Calculated properties

Crystal  System  Functional  Remark  Result
a-Ta₂O₅ slab with 4.7 surface OH per nm²  reaction [C4H9S]* + MoO2Cl2 → Cl* + [C4H9S]MoO2Cl at a full inhibitor layer of butanethiol (bound by BuSH + OH* → C4H9S* + H2O; 3.1 per nm²), in-plane cell area 1.27 nm², pressure of the gas 10 Pa  transition-state theory on optB88-vdW//r2SCAN+rVV10  not checked against measurements; an unconfirmed saddle; one patch of a glass that a learned potential made; the slab has a lower form; with estimated vibrations  log10 of the net rate per site in s⁻¹, ignoring competing reactions (250 °C) 2.7; log10 of the net rate per site in s⁻¹, ignoring competing reactions (400 °C) 1.7; log10 of the net rate per site in s⁻¹, ignoring competing reactions (550 °C) 1.1
bare Ru(0001)  reaction Ru(EtCp)2 → C14H17Ru* + H* (by C-H scission; Ru(EtCp)2 = bis(ethylcyclopentadienyl)ruthenium) at a full inhibitor layer of butylphosphonic acid (bound by BuPO3H2 → PC4H10O3* + ½ H2; 5.7 per nm²), less one molecule per cell,, 1.57 nm² cell, gas at 10 Pa  transition-state theory on r2SCAN+rVV10  not checked against measurements; assumes that the H is carried off; the reference layer relaxed to a lower form; with estimated vibrations  log10 of the net rate per site in s⁻¹, ignoring competing reactions (150 °C) -15.5; log10 of the net rate per site in s⁻¹, ignoring competing reactions (250 °C) -12.9; log10 of the net rate per site in s⁻¹, ignoring competing reactions (350 °C) -11.0
a-Al₂O₃ slab with 7.2 surface OH per nm²  reaction Hacac → acac* + H* (by O-H scission; Hacac = acetylacetone (enol)), in-plane cell area 1.11 nm², pressure of the gas 10 Pa  transition-state theory on optB88-vdW//r2SCAN+rVV10  r2SCAN+rVV10 missed its lab check on sticking probabilities; a lower path may exist; one patch of a glass that a learned potential made; the product can fall back, so it assumes a further step that takes 1 s; the slab has a lower form; with estimated vibrations  log10 of the net rate per site in s⁻¹, ignoring competing reactions (150 °C) -3.1; log10 of the net rate per site in s⁻¹, ignoring competing reactions (250 °C) -3.5; log10 of the net rate per site in s⁻¹, ignoring competing reactions (350 °C) -5.3; log10 of the net rate per site in s⁻¹, ignoring competing reactions (450 °C) -6.6
a-SiO₂ slab with 4.1 surface OH per nm²  reaction [C2H3O2]* + MoCl5 → Cl* + [C2H3O2]MoCl4 at a full inhibitor layer of acetic acid (bound by AcOH + OH* → C2H3O2* + H2O; 3.4 per nm²), in-plane cell area 1.45 nm², pressure of the gas 10 Pa  transition-state theory on rev-vdW-DF2//r2SCAN+rVV10  not checked against measurements; from a constrained structure, not a true saddle; one patch of a glass that a learned potential made; the slab has a lower form; with estimated vibrations  log10 of the net rate per site in s⁻¹, ignoring competing reactions (250 °C) -8.9; log10 of the net rate per site in s⁻¹, ignoring competing reactions (400 °C) -7.0; log10 of the net rate per site in s⁻¹, ignoring competing reactions (550 °C) -5.8
bare TiN(100)  reaction [C2H3O2]* + Mo(NMe2)4 → NMe2* + [C2H3O2]Mo(NMe2)3* (Mo(NMe2)4 = tetrakis(dimethylamido)molybdenum) at a full inhibitor layer of acetic acid (bound by AcOH → C2H3O2* + ½ H2; 5.6 per nm²), 1.78 nm² cell, gas at 10 Pa  transition-state theory on optB88-vdW//r2SCAN+rVV10  not checked against measurements; from a constrained structure, not a true saddle; its electronic state is in doubt; the final products' energy is unknown; with estimated vibrations  log10 of the net rate per site in s⁻¹, ignoring competing reactions (150 °C) -42.3; log10 of the net rate per site in s⁻¹, ignoring competing reactions (250 °C) -35.6; log10 of the net rate per site in s⁻¹, ignoring competing reactions (350 °C) -30.9
bare W(110) slab  reaction SiPh(OMe)3 → C9H13O3Si* + H* (by C-H scission; SiPh(OMe)3 = trimethoxy(phenyl)silane), in-plane cell area 1.13 nm², pressure of the gas 10 Pa  transition-state theory on optB88-vdW//r2SCAN+rVV10  r2SCAN+rVV10 missed its lab check on sticking probabilities; assumes that the H is carried off; crowded by its periodic images; with estimated vibrations  log10 of the net rate per site in s⁻¹, ignoring competing reactions (150 °C) 3.6; log10 of the net rate per site in s⁻¹, ignoring competing reactions (250 °C) 4.2; log10 of the net rate per site in s⁻¹, ignoring competing reactions (350 °C) 4.2; log10 of the net rate per site in s⁻¹, ignoring competing reactions (450 °C) 4.1
amorphous Si₃N₄ surface with 4.3 NH₂ nm⁻² and 4.3 NH nm⁻²  reaction [CHO2]* + Ru(tmm)(CO)3 → [CHO2]Ru(tmm)(CO)2* + CO (Ru(tmm)(CO)3 = tricarbonyl(trimethylenemethane)ruthenium) at a full inhibitor layer of HCOOH (bound by HCOOH + NH2* → CHO2* + NH3; 4.3 per nm²), less one molecule per cell,, in-plane cell area 1.16 nm², pressure of the gas 10 Pa  transition-state theory on ωB97M-V//r2SCAN+rVV10  not checked against measurements; its edge-sharing tetrahedra may be unusually reactive; one patch of a glass that a learned potential made; the slab has a lower form; with estimated vibrations  log10 of the net rate per site in s⁻¹, ignoring competing reactions (150 °C) -11.7; log10 of the net rate per site in s⁻¹, ignoring competing reactions (250 °C) -9.5; log10 of the net rate per site in s⁻¹, ignoring competing reactions (350 °C) -8.0
bare Cu(111)  reaction [C4H9S]* + SiH3(NiPr2) → NiPr2* + [C4H9S]SiH3 (SiH3(NiPr2) = (diisopropylamino)silane) at a full inhibitor layer of butanethiol (bound by BuSH → C4H9S* + ½ H2; 6.1 per nm²), 1.48 nm² cell, gas at 10 Pa  transition-state theory on rev-vdW-DF2//r2SCAN+rVV10  not checked against measurements; a surface atom is drawn up, over an unknown barrier; an inhibitor lifts off the surface, over an unknown barrier; from a constrained structure, not a true saddle; the final products' energy is unknown; with estimated vibrations  log10 of the net rate per site in s⁻¹, ignoring competing reactions (150 °C) -38.5; log10 of the net rate per site in s⁻¹, ignoring competing reactions (250 °C) -31.4; log10 of the net rate per site in s⁻¹, ignoring competing reactions (350 °C) -26.5
Si(110), with one H on each top Si atom  reaction Si-H* + SiH3Cl → Si-SiH3* + HCl, 1.25 nm² cell, gas at 10 Pa  transition-state theory on HSE06-D3(BJ)//r2SCAN+rVV10  r2SCAN+rVV10 missed its lab check on sticking probabilities; with estimated vibrations  log10 of the net rate per site in s⁻¹, ignoring competing reactions (150 °C) -22.3; log10 of the net rate per site in s⁻¹, ignoring competing reactions (250 °C) -17.9; log10 of the net rate per site in s⁻¹, ignoring competing reactions (350 °C) -14.8; log10 of the net rate per site in s⁻¹, ignoring competing reactions (450 °C) -12.6
amorphous WO3 with 4.1 OH per nm² (a model of tungsten's native oxide)  reaction OH* + EtOH → OEt* + H2O (EtOH = ethanol), 1.46 nm² cell, gas at 10 Pa  transition-state theory on HSE06-D3(BJ)//r2SCAN+rVV10  r2SCAN+rVV10 missed its lab check on sticking probabilities; one patch of a glass that a learned potential made  log10 of the net rate per site in s⁻¹, ignoring competing reactions (150 °C) -7.0; log10 of the net rate per site in s⁻¹, ignoring competing reactions (250 °C) -5.8; log10 of the net rate per site in s⁻¹, ignoring competing reactions (350 °C) -4.9; log10 of the net rate per site in s⁻¹, ignoring competing reactions (450 °C) -4.3
bare Mo(110)  reaction Mo(CO)6 → Mo(CO)5* + CO* at a full inhibitor layer of trimethoxy(phenyl)silane (bound by SiPh(OMe)3 → SiC9H13O3* + ½ H2; 1.3 per nm²), less one molecule per cell,, 1.54 nm² cell, gas at 10 Pa  transition-state theory on r2SCAN+rVV10  not checked against measurements; from a constrained structure, not a true saddle; with estimated vibrations  log10 of the net rate per site in s⁻¹, ignoring competing reactions (150 °C) 4.2; log10 of the net rate per site in s⁻¹, ignoring competing reactions (250 °C) 4.2; log10 of the net rate per site in s⁻¹, ignoring competing reactions (350 °C) 4.1
a-HfO₂ slab with 6.7 surface OH per nm²  reaction O-H* + SiMe2(nBu)(NMe2) → O-SiMe2(nBu)* + HNMe2 (SiMe2(nBu)(NMe2) = butyl(dimethylamino)dimethylsilane), in-plane cell area 1.19 nm², pressure of the gas 10 Pa  transition-state theory on HSE06-D3(BJ)//r2SCAN+rVV10  r2SCAN+rVV10 missed its lab check on sticking probabilities; crowded by its periodic images; one patch of a glass that a learned potential made  log10 of the net rate per site in s⁻¹, ignoring competing reactions (150 °C) -2.9; log10 of the net rate per site in s⁻¹, ignoring competing reactions (250 °C) -2.2; log10 of the net rate per site in s⁻¹, ignoring competing reactions (350 °C) -2.6; log10 of the net rate per site in s⁻¹, ignoring competing reactions (450 °C) -2.8
AlN(0001) with three NH₂ and one NH₃ per four surface Al atoms  reaction N-H* + MoF6 → N-MoF5* + HF, in-plane cell area 1.00 nm², pressure of the gas 10 Pa  transition-state theory on rev-vdW-DF2//r2SCAN+rVV10  this method missed its lab check on sticking probabilities; a lower path may exist; a proton moves first, over the path's highest saddle; includes a surface proton's move; other bonds change too; the polar slab has an unscreened field  log10 of the net rate per site in s⁻¹, ignoring competing reactions (150 °C) -3.8; log10 of the net rate per site in s⁻¹, ignoring competing reactions (250 °C) -3.3; log10 of the net rate per site in s⁻¹, ignoring competing reactions (350 °C) -2.9; log10 of the net rate per site in s⁻¹, ignoring competing reactions (450 °C) -2.6
Cu₂O(100) surface bearing 5.6 bridging OH groups per nm², representing the native oxide of copper  reaction Ru(EtCp)(dmpd) → C14H19Ru* + H* (by C-H scission; Ru(EtCp)(dmpd) = (2,4-dimethylpentadienyl)(ethylcyclopentadienyl)ruthenium), in-plane cell area 1.43 nm², pressure of the gas 10 Pa  transition-state theory on rev-vdW-DF2//r2SCAN+rVV10  this method missed its lab check on sticking probabilities; a by-product's leaving isn't counted; crowded by its periodic images; the product can fall back, so it assumes a further step that takes 1 s; with estimated vibrations  log10 of the net rate per site in s⁻¹, ignoring competing reactions (150 °C) -17.4; log10 of the net rate per site in s⁻¹, ignoring competing reactions (250 °C) -16.9; log10 of the net rate per site in s⁻¹, ignoring competing reactions (350 °C) -16.6; log10 of the net rate per site in s⁻¹, ignoring competing reactions (450 °C) -16.3